First-principles data

According to MS-B86bl, Si$_{5}$C (Imm2, #44) (6 GPa) has a density of states within about 0.2 eV of the Fermi energy of 0.052 states/eV per atom.

According to optB88-vdW, Zr2RuPd (Fm-3m) has a volume per atom of 18.1 Å³ per atom.